1. HF2⁻-mediated Si–Ge bond scission in the SiGe model cluster Si(GeH3)3-GeH3 in water, 3 further explicit waters, etchant at 1 mol/L, associative path: ωB97M-V/C-PCM//B3LYP-D4 (remark: this method missed its lab check; the change with temperature is unreliable; ωB97M-V's barriers for Ge and SiGe are far above those from measured etch rates) log10 of the per-bond transition state theory rate in s⁻¹ at 80 °C in 1 M etchant -3.4
2. silicon (110), monolayer hydrogen-terminated (one H per top Si atom), after 7.2 H per nm² are replaced by bromine, removal of one surface atom as SiBr2(g), 1.25 nm² cell: RPBE//r²SCAN+rVV10 (remark: not checked against measurements; a rebuilt layer, which a real surface needn't reach; an upper bound) E_rem, lowest value among the sites found, any ligands sourced from the surface 2.70 eV
3. zincblende boron phosphide (No. 216), point defect N_P, neutral, 1e20 defects/cm³: PBEsol (partly with r²SCAN force constants) + T-matrix and Boltzmann transport (remark: the same calculation in r2SCAN missed its lab check) average phonon-defect scattering rate at 1.5 THz 0.013 ns⁻¹, average phonon-defect scattering rate at 2 THz 0.041 ns⁻¹, average phonon-defect scattering rate at 3 THz 0.21 ns⁻¹, average phonon-defect scattering rate at 4 THz 0.68 ns⁻¹, average phonon-defect scattering rate at 6 THz 5.8 ns⁻¹, average phonon-defect scattering rate at 8 THz 29 ns⁻¹
4. reaction Ir(acac)(CO)2* → Ir(acac)(CO)* + CO* on Ir(111) precovered with 5.0 O per nm², 1.61 nm² cell, acac: acetylacetonate: r²SCAN+rVV10//rev-vdW-DF2 (remark: the same calculation in rev-vdW-DF2 missed its lab check on clean surfaces' barriers) E_TS − E_IS, with the adsorbed reactant as initial state 0.59 eV, apparent activation energy relative to the gas-phase reactant -2.53 eV, transition-state energy relative to that on the clean surface, both referenced to the gas phase 0.69 eV
5. Σ39 (752)[-111] symmetric tilt grain boundary in bcc Ta: r²SCAN smallest distance between two Ta atoms 2.62 Å
6. wurtzite-type GaN with zinc substituted on 8.33% and germanium on 8.33% of the cation sites, stress-free, one quasi-random Ga40Zn4Ge4N48 cell: r²SCAN+rVV10 effective coordination number of N 3.9, mean bond distance of N to its bonded neighbours 1.940 Å
7. N on O's site in amorphous Ga2O3, at an O site originally bonded to Ga at 1.85 Å, Ga at 1.85 Å, Ga at 1.96 Å: HSE06 (relaxed in HSE06) (remark: a learned potential made the glass; not checked against measurements, and a related check on crystals missed; the RPA puts such levels lower in energy; one site in one model) E_c − ε(+1/−1) 1.39 eV
8. substrate-free ZrO2 film 4 cation layers thick, cut parallel to the (111) plane of the non-polar Pbcn crystal, indexed on a 5.0 × 5.6 × 5.2 Å cell, bare: LDA on r²SCAN+rVV10 geometries (remark: not checked against measurements) total energy of the corresponding bulk phase relative to the bulk m-phase (P21/c) 198.1 meV per cation
9. gas-phase dissociation Co(tBu-dad) → Co + tBu-dad, tBu-dad: 1,4-di-tert-butyl-1,4-diazabutadiene: B2GP-PLYP-D3(BJ)//ωB97X-D3(BJ) (remark: not checked against measurements; a ground state's spin is unsure) energy required to break the bond at T = 0 K 2.08 eV
10. 4H-silicon carbide, V_Si–F_i pair, 4H polytype, charge -2, spin 1/2, on the quasi-cubic site of Si, about Cs symmetry, nucleus: F with 1 C at 1.42 Å, part of the defect, 2.37 Å from the atom with the most spin: PBEsol on HSE06 geometries (remark: in a test radical the isotropic part was over 25% off the all-electron value) isotropic ¹⁹F hyperfine coupling constant 28.1 MHz, axial component b of the fluorine-19 hyperfine interaction (A∥ = a_iso + 2b) 70.9 MHz
11. Mo(110) with half a monolayer of O adsorbed at three-fold hollows in a (2×1) pattern, F atom (in F4Mo; bonded to Mo, and to Mo of the surface) of reacted MoF6 (split into F4Mo (on Mo and O) and 2 × F (on Mo)), coverage 0.89 per nm²: RPBE ΔSCF on r²SCAN+rVV10 geometries (remark: its lab check passed, but had no case like this; other products may be lower) binding energy E_b of the fluorine 1s level with respect to the Fermi energy after calibration to one experimental line 684.07 eV
12. hydroxylated MgO(111) substrate with 13.1 × 10¹⁴ bridging OH groups/cm², C atom (in C5H5Mg; bonded to H, 2 C and Mg; one of 5 alike) of the adsorbed product of the step O-H* + MgCp2 → O-Mg(C5H5)* + CpH, coverage 1.09 per nm²: r²SCAN ΔSCF on r²SCAN+rVV10 geometries (remark: not checked against measurements; the product may have lower forms) ΔBE(C 1s) vs. C bonded to H, 2 C and Mg in MgCp2(g) -2.58 eV, initial-state part of the C 1s shift (relative to C bonded to H, 2 C and Mg in gaseous MgCp2) -1.86 eV, final-state (screening) part of the C 1s shift (relative to C bonded to H, 2 C and Mg in gaseous MgCp2) -0.72 eV